DFT results

| compound | space group | system | functional | remark | electron effective mass m* [mₑ] |
|---|---|---|---|---|---|
| YAlO3 | P63/mmc | using the InAlO3 cell parameters | r2SCAN | doubtful | 0.44 |
| InAlO3 | R32 | - | PBE | - | 0.25 |
| GaAl2P3 | C222 | -2% (010) biaxial strain | PBEsol | doubtful | 0.34 |
| B2NP | Ima2 | - | PBEsol | doubtful: the gap is so narrow that the bands may be inverted | 0.37 |